Calculated properties

When BaBi2O6 (space group P-31m) is calculated with r²SCAN, an upper bound, the depth of the polar well is 0.0 meV per atom and the barrier to reversing the polarisation is 0.0 meV per atom.